[r2SCAN shifted to the HSE06 gap] smithite (AgAsS2) (space group C2/c): RI (λ = 589 nm, ⊥ ab plane) = 3.10, nb(589 nm) = 3.18, refractive index n along [100] at λ = 589 nm = 3.32; vs lab value: refractive index = 3.27 (smithite, at 589 nm, single value for biaxial crystal)
[r2SCAN shifted to the HSE06 gap] magnesiotaaffeite-2N'2S (Al8BeMg3O16): no(589 nm) = 1.69, refractive index nc at 589 nm = 1.68; vs lab value: refractive index = 1.723 (taaffeite, single crystal, at 589 nm, in the basal plane), refractive index = 1.718 (taaffeite, single crystal, at 589 nm, along c)
[r2SCAN shifted to the HSE06 gap] SrMgHgF6 (space group P-31c): no(589 nm) = 1.51, refractive index nc at 589 nm = 1.48
[r2SCAN+U shifted to the HSE06 gap] Co3CuRb2F12 (space group P-1): refractive index at 589 nm at 59° to the c axis = 0.65, refractive index at 589 nm at 58° to the c axis = 1.33, n (λ = 589 nm, E at 43° to b) = 1.63
[r2SCAN shifted to the HSE06 gap] Pr2(HPO3)3·H2O (space group P2_1/c): nb(589 nm) = 1.67, refractive index at 589 nm at 3° to the c axis = 1.68, refractive index at 589 nm nearly normal to the bc plane = 1.71
[r2SCAN+U shifted to the HSE06 gap] W2FeTlO8 (space group P-3m1): no(589 nm) = 1.99, refractive index nc at 589 nm = 2.02
[r2SCAN+rVV10 shifted to the HSE06 gap] AgCdGaTe3 (space group Cm): nb(589 nm) = 3.10, real part of the refractive index at 589 nm with the electric field 31° off the a axis = 3.20, refractive index at 589 nm at 56° to the c axis = 3.25
[r2SCAN+rVV10 shifted to the HSE06 gap] C5H5NO5S (space group P212121): refractive index n along [100] at λ = 589 nm = 1.62, nb(589 nm) = 1.71, refractive index nc at 589 nm = 1.60
[r2SCAN shifted to the HSE06 gap] CuAg2F4 (space group C2/m): nb(589 nm) = 1.81, real part of the refractive index at 589 nm with the electric field 4° off the a axis = 1.96, 589 nm index of refraction with vibration direction nearly normal to (001) = 2.03
[r2SCAN+rVV10 shifted to the HSE06 gap] ScTlK2Br6 (space group R3): no(589 nm) = 1.90, refractive index nc at 589 nm = 1.88
[r2SCAN shifted to the HSE06 gap with spin–orbit coupling] BiMgSr2P (space group Cmc2_1): refractive index n along [100] at λ = 589 nm = 3.75, nb(589 nm) = 3.76, refractive index nc at 589 nm = 3.51
[r2SCAN shifted to the HSE06 gap] Al2SiO5 (space group Pnnm): refractive index n along [100] at λ = 589 nm = 1.62, nb(589 nm) = 1.61, refractive index nc at 589 nm = 1.61; vs lab value: refractive index = 1.638 (andalusite, single crystal, at 589 nm, mean of principal indices), refractive index = 1.638 (andalusite, at 589 nm, mean refractive index)
[r2SCAN shifted to the HSE06 gap] MnNa2Ge2S6 (space group Cc): real part of the refractive index at 589 nm with the electric field 37° off the a axis = 2.18, refractive index at 589 nm at 47° to the c axis = 2.23, nb(589 nm) = 2.24
[r2SCAN shifted to the HSE06 gap] Ti3La2O9 (space group P2_1): index of refraction for 589 nm light polarized perpendicular to the bc-plane = 2.02, nb(589 nm) = 2.09, refractive index nc at 589 nm = 2.12
[r2SCAN shifted to the HSE06 gap with spin–orbit coupling] PbAg2SeS (space group I4cm): no(589 nm) = 4.26, refractive index nc at 589 nm = 3.80
[r2SCAN+U shifted to the HSE06 gap] Mo3RbCs2F12 (space group R-3m): no(589 nm) = 1.56, refractive index nc at 589 nm = 1.60
[r2SCAN+rVV10 shifted to the HSE06 gap] Rb2Sb4S7 (space group P2_1/c): refractive index at 589 nm at 17° to the c axis = 2.73, nb(589 nm) = 3.46, real part of the refractive index at 589 nm with the electric field 22° off the a axis = 3.77
[r2SCAN shifted to the HSE06 gap] CaOBr2 (space group Cm): real part of the refractive index at 589 nm with the electric field 21° off the a axis = 1.76, nb(589 nm) = 1.78, refractive index at 589 nm at 26° to the c axis = 2.36
[r2SCAN+U+rVV10 shifted to the HSE06 gap] CrCuCsCl6 (space group C2): refractive index at 589 nm at 37° to the c axis = 1.73, real part of the refractive index at 589 nm with the electric field 40° off the a axis = 1.81, nb(589 nm) = 1.86
[r2SCAN+U shifted to the HSE06 gap] Mn2CrV3P6O24 (space group P1): n (λ = 589 nm, E at 58° to b) = 1.68, refractive index at 589 nm at 16° to the c axis = 1.80, n (λ = 589 nm, E at 38° to b) = 1.88
[r2SCAN shifted to the HSE06 gap] NpCa3O6 (space group R-3): no(589 nm) = 1.91, refractive index nc at 589 nm = 1.89
[r2SCAN+U shifted to the HSE06 gap] CoInO3 (space group Pnma): refractive index n along [100] at λ = 589 nm = 2.51, nb(589 nm) = 2.49, refractive index nc at 589 nm = 2.46
[r2SCAN shifted to the HSE06 gap] Cu12Mo3O36S5 (space group Pm): refractive index at 589 nm nearly normal to the bc plane = 1.98, refractive index at 589 nm at 17° to the c axis = 2.05, n (λ = 589 nm, E at 16° to b) = 2.05
[r2SCAN shifted to the HSE06 gap] K2(H6TeO6)(NO3)2·2H2O (space group P2_1/c): real part of the refractive index at 589 nm with the electric field 38° off the a axis = 1.46, refractive index at 589 nm at 27° to the c axis = 1.60, nb(589 nm) = 1.62